DFT results

r²SCAN+rVV10 run on Sr3GeBr2 [Immm] finished: ρ_calc = 4.12 g/cm3, decomposition energy (negative if stable) = -11 meV/atom, cohesive energy of the solid = 3.70 eV/atom
r2SCAN meta-GGA run on Hf4PtSi5 [C2/m] finished: ρ_calc = 10.70 g/cm3, decomposition energy (negative if stable) = 134 meV/atom, cohesive energy of the solid = 6.18 eV/atom, density of states at the Fermi energy = 0.24 per eV per atom